Within HSE06+D3, CAuClSe (space group Cmcm, No. 63) (-1.5% biaxial strain in the (010) plane) is found to have a longest distance from Au to its first shell of neighbours of 1.884 Å.
Within HSE06 hybrid DFT, SrAu2GeO4 (space group I222, No. 23) is found to have a longest distance from Au to its first shell of neighbours of 2.055 Å.